First-principles data

- slab model of the antipolar orthorhombic Pbca HfO2 (011) surface (free-standing, 8 cation layers), indexed on a 10.0 × 5.2 × 5.0 Å cell, bare: r2SCAN+rVV10 (remark: this method missed its lab check) deviation of the cation interplanar spacing d_1,2 from its bulk value (planes indexed from the surface, averaged over the two film surfaces) -10.9 %, deviation of the cation interplanar spacing d_2,3 from its bulk value (planes indexed from the surface, averaged over the two film surfaces) 3.9 %, deviation of the cation interplanar spacing d_3,4 from its bulk value (planes indexed from the surface, averaged over the two film surfaces) -0.4 %, deviation of the cation interplanar spacing d_4,5 from its bulk value (planes indexed from the surface, averaged over the two film surfaces) 0.3 %
- vacuum-separated Hf0.5Zr0.5O2 (101) slab containing 8 cation planes and constructed from the non-centrosymmetric orthorhombic structure (space group Pca2_1), polar axis c, Hf and Zr in alternate planes, 1×2 cell, with 3 × (F⁻ added on the positive face and O replaced by F on the negative face) per 74 Å² cell: r2SCAN+rVV10 (remark: not checked against measurements) percent change in the distance between cation planes 1 and 2 with respect to the bulk (counting from the positively polarized surface) -10.2 %, percent change in the distance between cation planes 2 and 3 with respect to the bulk (counting from the positively polarized surface) 3.6 %, percent change in the distance between cation planes 3 and 4 with respect to the bulk (counting from the positively polarized surface) -4.1 %, percent change in the distance between cation planes 4 and 5 with respect to the bulk (counting from the positively polarized surface) 1.7 %, percent change in the distance between cation planes 5 and 6 with respect to the bulk (counting from the positively polarized surface) -3.6 %, percent change in the distance between cation planes 6 and 7 with respect to the bulk (counting from the positively polarized surface) 4.0 %
- vacuum-separated ZrO2 (101) slab containing 8 cation planes and constructed from the non-centrosymmetric orthorhombic structure (space group Pca2_1), polar axis c, with 3 NH3 taken up on each face per 37 Å² cell: r2SCAN+rVV10 (remark: not checked against measurements; it may have no barrier to the lower form; only metastable) percent change in the distance between cation planes 1 and 2 with respect to the bulk (counting from the positively polarized surface) -11.8 %, percent change in the distance between cation planes 2 and 3 with respect to the bulk (counting from the positively polarized surface) 12.5 %, percent change in the distance between cation planes 3 and 4 with respect to the bulk (counting from the positively polarized surface) -5.5 %, percent change in the distance between cation planes 4 and 5 with respect to the bulk (counting from the positively polarized surface) 1.9 %, percent change in the distance between cation planes 5 and 6 with respect to the bulk (counting from the positively polarized surface) 1.6 %, percent change in the distance between cation planes 6 and 7 with respect to the bulk (counting from the positively polarized surface) 4.6 %
- a free-standing (110) film of 12 cation layers cut from anatase (I41/amd) TiO2, with 1 H2O taken up on each face per 25 Å² cell: r2SCAN+rVV10 (remark: not checked against measurements) deviation of the cation interplanar spacing d_1,2 from its bulk value (planes indexed from the surface, averaged over the two film surfaces) -10.3 %, deviation of the cation interplanar spacing d_2,3 from its bulk value (planes indexed from the surface, averaged over the two film surfaces) 5.2 %, deviation of the cation interplanar spacing d_3,4 from its bulk value (planes indexed from the surface, averaged over the two film surfaces) -3.8 %, deviation of the cation interplanar spacing d_4,5 from its bulk value (planes indexed from the surface, averaged over the two film surfaces) 2.9 %, deviation of the cation interplanar spacing d_5,6 from its bulk value (planes indexed from the surface, averaged over the two film surfaces) -2.6 %, deviation of the cation interplanar spacing d_6,7 from its bulk value (planes indexed from the surface, averaged over the two film surfaces) 2.4 %
- isolated slab of 6 cation layers cleaved from bulk α-Al2O3 (corundum, R-3c) along the (11-20) plane, indexed on a 4.8 × 4.8 × 13.0 Å cell, with 1 NH3 taken up on each face per 36 Å² cell: r2SCAN+rVV10 (remark: not checked against measurements) deviation of the cation interplanar spacing d_1,2 from its bulk value (planes indexed from the surface, averaged over the two film surfaces) 0.1 %, deviation of the cation interplanar spacing d_2,3 from its bulk value (planes indexed from the surface, averaged over the two film surfaces) 0.3 %, deviation of the cation interplanar spacing d_3,4 from its bulk value (planes indexed from the surface, averaged over the two film surfaces) 0.0 %